Within r2SCAN, TaCo2 (Fd-3m) (+1.5% biaxial strain in the (001) plane) is found to have a near-Fermi-level density of states (DOS, window half-width ≈ 0.2 eV) of 0.805 states/eV per atom, a spin polarisation near the Fermi level of 21.80 % and a maximum spin magnetic moment on a single atom of 1.528 μB.
Within rev-vdW-DF2, Ni10SnSiSe4 (Cmmm) (-1.6% uniaxial strain along [001]) is found to have a mean atomic volume of 15 Å3/atom.
C3H6CrN2O6 (P21/m) was studied in HSE06, where its computed minimum direct band gap equals 2.876 eV and its direction-averaged hole mass mh (harmonic mean) equals 5.007 m0.
Within GFN1-xTB (tight binding), SnSi7 (I-42m) (on the lattice of GeSi7) (remark: without LO-TO splitting) is found to have a top zone-centre optical mode of 495 cm-1.
FeRhNi4 (Amm2) (+1% biaxial strain in the (001) plane) was studied in PBEsol+DMFT, where its largest paramagnetic-state d-shell local moment at long times equals 2.595 μB and its largest instantaneous d-shell magnetic moment equals 2.813 μB.
CdHgSeTe (R3m) was studied in r2SCAN, where its E_f equals -0.4 eV per atom.
CdPo (cadmium polonide) (F-43m) was studied in PBEsol, where its E_f equals -0.2 eV per atom.
Within PBEsol, Pb4MgS5 (I4) (remark: doubtful) is found to have a low-frequency dielectric constant of 63.